First-principles data

We ran r2SCAN+rVV10 on the etch step *RuCl2 + *Cl → RuCl3(g) (the Ru is an adatom, and takes Cl from the terrace) on Cl-covered RuAl(110) (1.0 Cl/nm² on the terrace) (in-plane supercell area: 1.00 nm2) (remark: not checked against measurements; r2SCAN+rVV10's magnetism here may be an artefact; the open-shell product is less sure) and found that its maximum energy climb along the path through desorption, from any state to a later one is 5.43 eV.